Simulation summary

We ran optPBE-vdW on a (101)-oriented film of PdAuAl4 (~14 Å slab cut parallel to {111} of the cubic parent structure, with Sn occupying the outermost Al sites) and found that its WF is 4.41 eV. Experiment gives LaCo12B6 (R-3m) an ordered moment of 0.55 μB (for Co, 2 K, 18g site, conical structure, neutron diffraction). We ran MGGAC on LaCo12B6 in R-3m, No. 166 and found that its density of states N(E) averaged over approximately E_F ± 0.4 eV is 0.582 states/eV per atom, its near-E_F spin polarization is -28.16 % and its highest spin magnetic moment among all atomic sites is 1.447 μB. We ran rev-vdW-DF2 on Sr2Ag4GaSn3 in C222, No. 21 and found that its density of states N(E) averaged over approximately E_F ± 0.4 eV is 0.460 states/eV per atom. We ran PET-MAD-S 1.6 (machine-learned potential) on the v_Y^{0} defect in Mg4YCu2 in R-3m, No. 166 (supercell size: 28 atoms, reference: pure elements) and found that its E_f is 1.77 eV.